First-principles data

According to r²SCAN on HSE06 geometries, the O–C complex (Oᵢ–C_{Al}) in alpha-Al₂O₃ (charge 0, spin 1/2, about C1 symmetry, nucleus: Al with 6 O at 1.81 to 2.08 Å, 1.88 Å from the atom with the most spin) (remark: this charge is never the stable one; the isotropic part lacks core polarization) has an isotropic ²⁷Al hyperfine coupling a of -16.3 MHz and an axial ²⁷Al hyperfine coupling b (A∥ = a + 2b) of 0.95 MHz.